Calculated properties

| Formula | Space group | Method | Hole polaron level above the VBM [eV] | EST (hole) [eV] | O-site self-trapped hole (STH) level above the valence band edge [eV] |
|---|---|---|---|---|---|
| Y3ScO6 | Ia-3 | r²SCAN | 1.46 | 0.50 | 1.46 |